Calculated properties

Within optB86b-vdW, triclinic C8H6N2O2S4 (P-1, triclinic) is found to have a CBM effective mass of 1.07 m_e.
Within r2SCAN meta-GGA, rhombohedral titanium platinum nickel silicide (Ti2PtNiSi2) (R3m, rhombohedral) ([11-20] axis strained uniaxially by -1.2%) is found to have a calculated smallest direct gap of 1.353 eV.
Within r2SCAN+rVV10, monoclinic GeSbTe3 (P21/m, monoclinic) (shear strain of +2.25% between the [010] and [100] directions) (remark: doubtful) is found to have a N(E) within ~0.2 eV of E_F of 0.526 states/eV per atom.
Within HSE06 hybrid DFT, monoclinic yttrium hafnium nitride (Y5HfN6) (C2/m, monoclinic) (pressure: 15 GPa) is found to have a calculated band gap E_g of 0.00 eV.